First-principles data

Calculations on MoHCp2 adsorbed on Mo(110) with rev-vdW-DF2 yield a shortest Mo-Mo bond length at the adsorbate/surface interface of 2.60 Å, a smallest bond length between C of the adsorbate and Mo of the surface of 2.17 Å, a smallest bond length between H of the adsorbate and Mo of the surface of 1.89 Å, a longest molybdenum-carbon bond length in the adsorbate of 2.44 Å, a maximum C-C bond length within the adsorbate of 1.49 Å and a longest molybdenum-hydrogen bond length in the adsorbate of 2.12 Å.

Calculations on MoO2(NH3)/β-Mo2N(001) (mixed Mo/N termination) with rev-vdW-DF2 yield a shortest Mo-Mo bond length at the adsorbate/surface interface of 2.65 Å, a smallest bond length between O of the adsorbate and Mo of the surface of 2.00 Å, an internal Mo-N bond length of the adsorbate of 2.27 Å, an internal N-H bond length of the adsorbate of 1.02 Å and an internal Mo-O bond length of the adsorbate of 1.90 Å.